{"formula": "cubic In2O3", "case": "Na_i defect, defect charge +1, concentration 1e20 cm⁻³, carrier-phonon scattering not included", "xc": "HSE06 (partly with r2SCAN force constants) + T-matrix and Boltzmann transport", "remark": "the same calculation in r2SCAN missed its lab check on dopants that give free carriers; the defect's scattering is probably a little low", "suppression of the phonon thermal conductivity at 300 K [%]": 8.6, "excess thermal resistivity at 300 K [m K/kW]": 7.4}